DFT results

Q: What does r2SCAN with HSE06's shift give for amorphous niobium silicon germanium oxide (Nb₀.₆₇Si₀.₂₃Ge₀.₁O₂.₃₃₅) (remark: a learned potential made the glass)?
A: The theoretical Eg (Tauc) is 4.42 eV and the n at 633 nm is 1.892.

Task: estimate the r2SCAN with HSE06's shift result for amorphous Hf-doped TiO₂ (19 cation % Hf) (remark: a learned potential made the glass).
Answer: theoretical Eg (Tauc) 4.02 eV and n at 633 nm 2.381

Q: What does r2SCAN with HSE06's shift give for amorphous Hf58Zr23La19 oxide (remark: a learned potential made the glass)?
A: The theoretical Eg (Tauc) is 5.38 eV and the n at 633 nm is 2.086.

Task: estimate the r2SCAN with HSE06's shift result for amorphous silicon sodium magnesium oxide (Si₀.₆₅Na₀.₃Mg₀.₀₅O₁.₅) (remark: a learned potential made the glass).
Answer: theoretical Eg (Tauc) 5.94 eV and n at 633 nm 1.495

Task: estimate the r2SCAN with HSE06's shift result for a-Zr₂₄.₃Hf₁₀.₉O₅₃.₁N₁₁.₇ (remark: a learned potential made the glass).
Answer: theoretical Eg (Tauc) 3.68 eV and n at 633 nm 2.326

Task: estimate the r2SCAN with HSE06's shift result for a-S-Ge-As-Se (31 at.% Ge, 18 at.% As and 10 at.% Se, balance S) (remark: a learned potential made the glass; this method failed a lab check: Tauc gap, between like materials).
Answer: theoretical Eg (Tauc) 1.44 eV

Task: estimate the r2SCAN with HSE06's shift result for amorphous hafnium silicon aluminum oxide (Hf₀.₅Si₀.₃₉Al₀.₁₁O₁.₉₄₅) (remark: a learned potential made the glass).
Answer: theoretical Eg (Tauc) 5.99 eV and n at 633 nm 1.809

Q: What does r2SCAN with HSE06's shift give for a-Se-Te-As (13 at.% Te and 10 at.% As, balance Se) (remark: a learned potential made the glass; this method failed a lab check: Tauc gap, between like materials)?
A: The theoretical Eg (Tauc) is 1.18 eV.